## clean Ge(100)-p(2×2) surface with asymmetric dimers, Cl atom (bonded to Si, and to Ge of the surface) of intact adsorbed Si2Cl6, coverage = 0.78/nm2
r2SCAN+rVV10 results
remark: at best metastable, as a reacted form is lower
Cl–Si bond length: 2.21 Å
chlorine–germanium bond distance to the surface: 2.50 Å
vertical offset Δz from the highest non-H atom of the pre-adsorption surface: 1.7 Å

## hexagonal lanthanum sesquioxide, iron substituting for lanthanum, charge 0, spin 5/2, about C3v symmetry, nucleus: O with 1 Fe at 1.93 Å and 3 La at 2.37 Å, 1.93 Å from the atom with the most spin
HSE06 results
principal component of A(¹⁷O) with the smallest absolute value: -9.15 MHz
¹⁷O HFC principal value A_ii (second largest in magnitude): -9.15 MHz
¹⁷O principal hyperfine coupling constant (largest in magnitude): -17.9 MHz
core correction A_1c to the ¹⁷O Fermi-contact hyperfine coupling: 5.29 MHz

## orthorhombic (Pca2_1) HfO2(111) ferroelectric capacitor with Ru(0001) electrodes at zero bias, 6 cation planes thick, hcp Ru strained to fit the film, abrupt single-domain model, polarization counted from cubic fluorite, with 1/2 O removed for each outermost cation at its top interface, polarized away from the top interface
RPBE on r2SCAN+rVV10 geometries results
remark: not checked against measurements
electron barrier shift ΔΦ_e at the upper interface (nonstoichiometric minus stoichiometric): -0.17 eV

## homogeneous gas-phase protolytic reaction between Ti(NH2)2Br2 and NH3 producing Ti(NH2)3Br and HBr
transition-state theory with Eckart tunneling on ωB97M-V//ωB97X-D3(BJ) results
remark: this method missed its lab check on rates
log10 of the reaction efficiency k/k_coll at 100 °C in the high-pressure limit: -12.2
log10 of the reaction efficiency k/k_coll at 200 °C in the high-pressure limit: -10.5
log10 of the reaction efficiency k/k_coll at 300 °C in the high-pressure limit: -9.5
log10 of the reaction efficiency k/k_coll at 400 °C in the high-pressure limit: -8.7

## (100)-oriented Si0.5Ge0.5 with a 2×1 surface whose dimer atoms each carry one H, etch step (*Si)Ge(OH)3 + H2O(g) + H2O(g) → *SiH + Ge(OH)4(g) + H2O(g) (H2O breaking the last Ge-Si back bond, with a second H2O as the proton's relay; once the site has reacted with 2 H2O), four-coordinate Ge site, Ge-O = 1.78/1.79/1.80 Å and Ge-Si = 2.40 Å in the initial state, 2.40 Å bond dissociates, 1.22 nm² periodic cell
r2SCAN+rVV10 results
remark: one random arrangement of the alloy; the relay never takes the proton
zero-point contribution to the activation barrier measured from the adsorbed reactant: -0.05 eV
change in zero-point energy from the separated reactants to the transition state: 0.15 eV

## Cu-segregated Rh(111)/wz-AlN(000-1) coincidence interface, N-terminated, 1 solute per 0.75 nm², 4:3 surface unit cell match, twist angle 30°, AlN strain -0.1% and -0.1%
GGA-PBEsol results
remark: not checked against measurements; an idealized interface, with no sites tried inside the AlN
ΔE_seg for the most stable segregation site, bulk Rh substitutional reference (negative = attractive): -0.54 eV

## θ-aluminum(III) oxide (space group C2/m, no. 12), hafnium–silicon complex (Hf_Al–Si_Al), charge +1, spin 1/2, on the Al site with 4 O at a mean 1.77 Å and the Al site with 6 O at a mean 1.93 Å, about Cs symmetry, nucleus: Al with 6 O at 1.81 to 2.00 Å, 3.05 Å from the atom with the most spin, mean of 2 alike
PBEsol on HSE06 geometries results
remark: this charge is never the stable one; the isotropic part lacks core polarization
isotropic component of the aluminum-27 hyperfine interaction: 81.7 MHz
²⁷Al dipolar hyperfine coupling b (A_∥ = a_iso + 2b): 1.57 MHz

## wurtzite AlN (space group P63mc), Fe on Al's site, charge +1, spin 2, about C3v symmetry, nucleus: N with 3 Al at 1.90 to 1.94 Å and 1 Fe at 1.91 Å, 1.91 Å from the atom with the most spin, mean of 3 alike
HSE06 results
spin-up minus spin-down p occupation in the atom's PAW sphere: 0.083 electrons

## zircon-type hafnium(IV) silicate, nitrogen–yttrium complex (N_O–Y_Hf), charge 0, spin 1, about Cs symmetry, nucleus: O with 1 Si at 1.63 Å and 2 Hf at 2.13 to 2.29 Å, 2.59 Å from the atom with the most spin, mean of 2 alike
HSE06 results
principal component of A(¹⁷O) with the smallest absolute value: -2.77 MHz
¹⁷O HFC principal value A_ii (second largest in magnitude): -2.91 MHz
¹⁷O principal hyperfine coupling constant (largest in magnitude): -20.7 MHz
core correction A_1c to the ¹⁷O Fermi-contact hyperfine coupling: 4.68 MHz

## tantalum(III) nitride (space group P-62m, no. 189), nickel hopping between interstitial positions
r²SCAN results
remark: not checked against measurements
energy barrier for migration parallel to [001]: 1.90 eV
activation energy for migration in three dimensions: 3.01 eV

## In-Ga-Zn oxide (amorphous, 1:1:2 metal atomic ratio), Zn atom (bonded to 3 O and 1 H; to 4 O without the defect; 1.68 Å from the defect) at an O vacancy holding two H (charge 0; as two H on metals; the missing O was bonded to 1 In, 1 Ga and 2 Zn; nearest metals In at 2.1 Å, Zn at 2.1 Å, Zn at 2.1 Å, Ga at 2.5 Å and Zn at 3.4 Å)
LAK on r2SCAN geometries results
remark: such values missed their lab check; a learned potential made the glass
QCC C_Q for Zn-67: 8.5 MHz

## otherwise H-covered Ge(001)-2×1, reaction CH3* + H* → CH4(g) (recombinative desorption) at neighbouring atoms of two dimers in one row (Ge-CH3 and Sn-H), 2.56 nm² cell
rev-vdW-DF2//r2SCAN+rVV10 results
remark: not checked against measurements
reaction energy including product desorption: 0.47 eV
pre-desorption reaction energy (to adsorbed products): 0.33 eV
ΔE_des of the gaseous product: 0.14 eV

## 2H-moly disulfide (space group P6_3/mmc, no. 194), carbon–phosphorus complex (C_S–P_S), 2H polytype, at the measured lattice, charge -1, C3v symmetry, local vibrational mode: the highest of 2, 2-fold degenerate
HSE06 results
wave number within the harmonic approximation: 718 cm-1

## bare Mo(110), band of the antisymmetric deformation of CH3 bonded to N (the lower in wavenumber of 2 such; 2 modes per cell) at the reacting site after the step SiMe3(NMe2) → SiMe3* + NMe2*, 1.1 nm² cell
r2SCAN+rVV10 results
remark: not checked against measurements; the product may have lower forms
IR intensity per cell from the dynamic dipole normal to the surface: 0.0 km/mol

## amorphous GaZnO_x (Ga/Zn = 2/1), O atom (bonded to 2 Ga and 1 Zn; 3.41 Å from the defect) at interstitial H (charge -1; as H on metal; nearest metals Zn at 1.7 Å, Zn at 1.7 Å, Ga at 2.5 Å, Ga at 3.1 Å and Ga at 3.3 Å)
r²SCAN results
remark: not checked against measurements; a learned potential made the glass; usually not the lowest form at this charge; includes a lasting rearrangement of the glass; without the cell's charged background, about 0.2 eV higher per unit of positive charge; with the core hole its sign may differ
O 1s binding energy shift without final-state effects, relative to the O average in the defect-free film: -0.19 eV
initial-state ΔBE(O 1s) vs. the same atom without the defect: -0.05 eV

## Si(100)-(2×1), with one NH2 and one H on each dimer, and every NH2 on the same side of the row, Ga atom (bonded to 3 C, and to N of the surface) of intact adsorbed GaMe3, coverage 0.85 per nm²
r2SCAN ΔSCF on r2SCAN+rVV10 geometries results
remark: its lab check passed, but had no case like this; its calibration, in a metal, may not carry over
Ga 2p3/2 core-level binding energy (CLBE, from the surface's pre-adsorption vacuum level, aligned to one measured peak): 1120.22 eV

## clean monoclinic HfO2(001) surface, C atom (in C3H7O; bonded to 3 H and C; one of 2 alike) of reacted iPrOH (split into C3H7O (on Hf) and H (on O)), coverage = 0.95/nm2
HSE06 ΔSCF on r2SCAN+rVV10 geometries results
remark: not checked against measurements; the surface is metastable, as it has a lower form; other products may be lower
C 1s BE shift relative to C bonded to 3 H and C in isolated gas-phase IPA, 2-atom average: -0.63 eV

## Mo(110)/m-HfO2(010)/Mo(110) stack with 5.6 extra O atoms per nm², Mo atom (bonded to 1 H at 1.85 Å and 10 Mo at 2.60 to 3.18 Å; bonded to the added H; in the electrode's outer plane) at H on O's site (1.8 Å into the monoclinic HfO2(010) from the electrode's outer plane) in a stack
r2SCAN ΔSCF results
remark: atoms' shifts narrowly missed their lab check; one small model of the interface
Mo 3d5/2 XPS peak position in binding energy (E_F = 0, calibrated to one measured peak): 227.78 eV
Mo 3d core-level shift relative to the mean binding energy inside the defect-free electrode: -0.35 eV

## interface-adjacent O vacancy for o-Hf0.5Zr0.5O2(100) on a-Al2O3, 2.8 Å into the orthorhombic Hf0.5Zr0.5O2 from interface 2, at a site bonded to 2 Hf + 2 Zr, Fermi level at the VBM of orthorhombic Hf0.5Zr0.5O2, against O2 molecules
HSE06 results
remark: one site in one model; not checked against measurements
ΔH_f (q = +2): -1.69 eV
ΔH_f (q = +1): 2.13 eV
ΔH_f (q = 0): 6.04 eV
ΔH_f (q = -1): 11.20 eV
ΔH_f (q = -2): 16.66 eV

## β-Si3N4(10-10) terminated by 4.5 NH2 and 4.5 NH per nm², after substitution of 0.8 NH2 per nm² by Br, lateral cell area of 1.32 nm²
r2SCAN+rVV10 results
valence band maximum of the slab's upper half relative to vacuum: -5.15 eV
LUMO level of the upper half of the slab relative to vacuum: -0.88 eV

## Si-doped Zn2SnO4 (P4122), 12.5% Si_Zn, 3.1×10²¹ cm⁻³, periodic array of neutral dopants, site beside 4 O, at the undoped r2SCAN lattice, second-lowest competing form, moved to the site beside 6 O, site symmetry 2
r²SCAN results
remark: not checked against measurements
energy relative to the lowest-energy form with site symmetry 1: 0.54 eV
average Si nearest-neighbor distance: 1.834 Å
shortest distance from Si to an atom in its first coordination shell: 1.785 Å
longest bond distance from Si to its first coordination shell: 1.877 Å
Si off-centering distance: 0.09 Å

## Co at the Σ9 (114)[1-10] symmetric tilt grain boundary in fcc Ir, one solute atom per 1.25 nm²
GGA-PBEsol results
remark: only its sign in r2SCAN was checked against measurements; the parted cell's thin grains changed as it relaxed
solute-induced change in the work of separation per solute atom in the Rice-Wang model, lowest-energy site on either fracture surface (negative = embrittling): -0.12 eV

## gas-phase insertion reaction of SiF2 with HfF4 giving Hf(SiF3)F3
transition-state theory with Eckart tunneling on ωB97M-V//ωB97X-D3(BJ) results
remark: this method missed its lab check on rates; a lower saddle may exist; part of the path wasn't followed, so the barrier may be higher; a far lower saddle may exist; overstated, as the saddle lies below the reactants; may be far slower at low pressure; another path may be far faster
log10 of the reaction efficiency k/k_coll at 100 °C in the high-pressure limit: -3.4
log10 of the reaction efficiency k/k_coll at 200 °C in the high-pressure limit: -3.5
log10 of the reaction efficiency k/k_coll at 300 °C in the high-pressure limit: -3.6
log10 of the reaction efficiency k/k_coll at 400 °C in the high-pressure limit: -3.7

## hydroxylated α-cristobalite SiO2(101) (single silanols, 4.9 OH/nm²), those unreacted O-H bonds that were held in place (5 per cell) around the step O-HfBr3* + H2S → O-HfBr2(SH)* + HBr (earlier: HfBr4 binds at O-H and loses Br as HBr), lateral cell size 1.6 nm²
finite-field PBEsol results
remark: not checked against measurements; each bond is taken as a local mode
total infrared stretching intensity before the reaction step, polarised perpendicular to the surface: 198 km/mol